A C atom (bonded to H, 2 C and Mo, and to 2 Mo of the surface) of intact adsorbed Mo(C6H6)2 on clean Mo(110) (adsorbate coverage of 0.89 per nm²) was studied in r2SCAN+rVV10 (remark: partly dissociated, with a bond stretched by over 18%; at best metastable, as a reacted form is lower), where its z − z(top heavy atom of the adsorbate-free surface) equals 1.9 Å.
A C atom (bonded to O and W; C-O 1.14 Å, C-W 2.08 Å) of intact adsorbed W(CO)6 on clean C54 TiSi2(001) surface (adsorbate coverage of 0.64 per nm²) was studied in r2SCAN+rVV10 (remark: the thin slab distorts; the surface is metastable, as it has a lower form; at best metastable, as a reacted form is lower), where its z − z(top heavy atom of the adsorbate-free surface) equals 3.5 Å.
Within r2SCAN+rVV10, a Cl atom (in BCl2; bonded to B; Cl-B 1.75 Å) of reacted BCl3 (split into BCl2 (on O) and Cl (on Al)) on amorphous Al2O3 with 7.2 F atoms/nm² (adsorbate coverage of 0.90 per nm²) (remark: one small patch, and a learned potential made the glass; the surface is metastable, as it has a lower form; other products may be lower) is found to have a z − z(top heavy atom of the adsorbate-free surface) of 2.3 Å.
A C atom (in C5MoO5; bonded to O and Mo; C-O 1.14 Å, C-Mo 2.08 Å; one of 4 alike) of the adsorbed product of the step Mo(CO)6 → Mo(CO)5* + CO on hydroxylated monoclinic HfO2(-111) surface (2.3 terminal OH/nm², 2.3 bridging OH/nm²) (adsorbate coverage of 0.76 per nm²) was studied in r2SCAN+rVV10 (remark: the product may have lower forms), where its z − z(top heavy atom of the adsorbate-free surface) equals 2.2 Å.